Computed values

According to RPBE + transition-state theory with r2SCAN vibrations, Pt₂Si (diplatinum silicide) (I4/mmm, no. 139) (Pt-rich by 0.2 at.%) (remark: the same calculation in r2SCAN missed its lab check on diffusion in compounds; a lower path may exist) has an Arrhenius activation energy of the basal-plane mass-transport diffusion coefficient of Pt (not the tracer coefficient) at 300 °C of 2.79 eV, a common logarithm of the basal-plane net-transport diffusivity (not the tracer value) of platinum in cm²/s at 100 °C of -36.6, a common logarithm of the basal-plane net-transport diffusivity (not the tracer value) of platinum in cm²/s at 300 °C of -23.9 and a common logarithm of the basal-plane net-transport diffusivity (not the tracer value) of platinum in cm²/s at 400 °C of -20.2.
At the PBEsol + transition-state theory with r2SCAN vibrations level, Pt₂Al₃ intermetallic (P-3m1, no. 164) (no deviation from stoichiometry) (remark: the same calculation in r2SCAN missed its lab check on diffusion in compounds; a lower path may exist) shows an Arrhenius activation energy of the basal-plane mass-transport diffusion coefficient of Pt (not the tracer coefficient) at 300 °C of 3.40 eV, a common logarithm of the basal-plane net-transport diffusivity (not the tracer value) of platinum in cm²/s at 100 °C of -46.6, a common logarithm of the basal-plane net-transport diffusivity (not the tracer value) of platinum in cm²/s at 300 °C of -30.5 and a common logarithm of the basal-plane net-transport diffusivity (not the tracer value) of platinum in cm²/s at 400 °C of -26.1.